First-principles data

Crystal; Space group; Functional; Calculated min. direct gap [eV]; Calculated energy gap including spin-orbit interaction [eV]
CdBeSe2; Pna2_1; HSE; 2.82; 2.69